Computed values

Formula, Symmetry, Case, Functional, Isomer shift (IS) at the Ru site relative to Ru metal [mm/s], eQV_zz(Ru) [mm/s], Vzz(Ru) [×10²¹ V/m²], Ru quadrupolar asymmetry parameter ηQ
ScRuSb₂, "P4/nmm, tetragonal", 99Ru Mössbauer effect, r2SCAN meta-GGA, -0.55, 0.02, 0.26, 0.00